First-principles data

Compound & Case & Method & Remark & E$_{opt}$(0 → -1) above E$_{V}$ of 4H-SiC [eV] & Franck-Condon relaxation energy in charge state -1 after the vertical transition from 0 [eV] & E$_{opt}$(-1 → 0) above E$_{V}$ of 4H-SiC [eV] & Franck-Condon relaxation energy in charge state 0 after the vertical transition from -1 [eV] & 1D configuration coordinate offset ΔQ, charge states 0/-1 [amu^½ Å] \\
\hline
carbon vacancy near the interface of SiO$_{2}$ with the two polar faces of 4H-SiC in model 3 & 1.2 Å into the 4H-SiC from interface 1, the Si face, (0001), of 4H-SiC against SiO2, at a site bonded to 4 Si & hybrid DFT (HSE06) & one site in one model; this method missed its lab check & 3.45 & 0.67 & 1.85 & 0.93 & 2.8 \\